{"formula": "lead(II) telluride", "sg": "P63/mmc, No. 194", "case": "+1.6% strain applied along the [11-20] axis", "xc": "PBEsol", "remark": "doubtful: the smearing may have much effect on the result", "softest optical mode frequency at q = 0 (negative if unstable) [1/cm]": 33.66}
{"formula": "TaPdGeSi", "sg": "Pmn21, No. 31", "xc": "PET-MAD-S 1.6 (machine-learned potential)", "remark": "without LO-TO splitting", "highest-frequency Γ mode without LO–TO splitting [1/cm]": 392}
{"formula": "Ta3NbRu4", "sg": "Imm2", "xc": "r²SCAN", "theoretical band-gap energy [eV]": 0.00}
{"formula": "In5GaAl2O12", "sg": "P1, No. 1", "case": "under biaxial strain of +3% in the (100) plane, other dimensions fixed", "xc": "TM", "theoretical band-gap energy [eV]": 1.47}
{"formula": "Ga3AlB3N7", "sg": "R3m, No. 160", "case": "at 8 GPa", "xc": "r²SCAN", "remark": "without LO-TO splitting", "highest-frequency Γ mode without LO–TO splitting [1/cm]": 1243}
{"formula": "CdZnS2", "sg": "P3m1", "case": "+2% biaxial strain in the (0001) plane", "xc": "Stillinger-Weber (force field)", "mean atomic volume [Å^3/atom]": 22.7}
{"formula": "ordered Ta0.5Nb0.5Al2", "sg": "F-43m, No. 216", "xc": "WC", "near-Fermi-level density of states (DOS, window half-width ≈ 0.2 eV) [states/eV per atom]": 0.659}
{"formula": "HgMn3STe3", "sg": "Amm2, No. 38", "case": "with the lattice vectors of HgZn3STe3", "xc": "HSEsol", "largest on-site spin moment [μB]": 4.474}
{"formula": "Sr2Ir2GaSn", "sg": "P4mm, No. 99", "xc": "vdW-DF3-opt1", "mean atomic volume [Å^3/atom]": 23.9}
{"formula": "iron trigallide", "sg": "P42/mnm, No. 136", "xc": "HSE06", "theoretical band-gap energy [eV]": 0.99}
{"formula": "Ba2ZrGeO6", "sg": "Fm-3m, No. 225", "xc": "PET-MAD-S 1.6 (machine-learned potential)", "average κ_L at 300 K [W/(m·K)]": 11.16, "phonon thermal conductivity perpendicular to the c-axis at 300 K [W/(m·K)]": 11.31, "c-axis lattice thermal conductivity at 300 K [W/(m·K)]": 10.86, "orientation-averaged phonon thermal conductivity at 300 K for isotopically pure material [W/(m·K)]": 11.32}
{"formula": "CuAuMnGeSe4", "sg": "I-4, No. 82", "xc": "LDA", "near-Fermi-level density of states (DOS, window half-width ≈ 0.4 eV) [states/eV per atom]": 0.236, "spin polarization near E_F [%]": 11.11, "largest on-site spin moment [μB]": 3.988}
{"formula": "TiNi5", "sg": "Cmmm", "xc": "MN12-L", "near-Fermi-level density of states (DOS, window half-width ≈ 0.2 eV) [states/eV per atom]": 1.002}
{"formula": "VWSe3Te", "sg": "P3m1, No. 156", "xc": "r2SCAN+D3(BJ)", "net magnetic moment μ [μB per atom]": 0.16}
{"formula": "ordered Mg0.4Zn0.6Te", "sg": "I-4m2, No. 119", "case": "+1.5% strain applied along the [110] axis", "xc": "r²SCAN", "remark": "without LO-TO splitting", "highest-frequency Γ mode without LO–TO splitting [1/cm]": 301}
{"formula": "MgGa2Te4", "sg": "P-42m, No. 111", "xc": "PET-OMat-S (machine-learned potential)", "mean atomic volume [Å^3/atom]": 33.3}